First-principles data

formula, system, functional, work function [eV]
bare Ru(0001), "full inhibitor layer of FC6H4NH2 (bound by FC6H4NH2 → C6H5NF* + ½ H2), 1.57 nm² cell, 2.5 molecules per nm²", r²SCAN+rVV10, 4.18